First-principles data

[r2SCAN ΔSCF on r2SCAN+rVV10 geometries] amorphous SiO2 bearing 4.1 fluorine atoms per square nanometer, surface O atom (bonded to Si, and to Hf of the adsorbate; 0.1 Å below the adsorbate-free surface's top heavy atom) beside reacted Hf(OMe)4 (split into C3H9HfO3 (on O) and CH3O (on Si)), coverage 0.69 per nm² (remark: its lab check passed, but had no case like this; one small patch, and a learned potential made the glass; the surface is metastable, as it has a lower form; other products may be lower): O 1s XPS peak position on a binding-energy scale zeroed at the adsorbate-free surface's vacuum level and calibrated with one measured line = 537.06 eV, O 1s binding energy shift relative to the substrate peak = -1.74 eV, initial-state component of the O 1s binding energy shift with respect to the substrate line = -1.35 eV, O 1s XPS shift due to final-state effects, measured from the substrate's own peak = -0.39 eV